formula & method & remark & E$_{seg}$ relative to the same defect in bulk RhAl (negative = bound) [eV] \\
\hline
diffusion of the interstitial B along the Σ3 (112)[1-10] symmetric tilt grain boundary in CsCl-type RhAl & DFT (PBEsol) & not checked against measurements & -2.22 \\